Calculated properties

otherwise H-terminated Si(001)-(2×1), reaction SiH4(g) → SiH3* + H* (dissociative adsorption) at neighbouring atoms of two dimers in one row (bare Si and bare Si), 2.36 nm² simulation cell
functional: r2SCAN+rVV10
Si-Si bond length of the newly formed bond in the product: 2.34 Å
new H-Si bond length in the product: 1.49 Å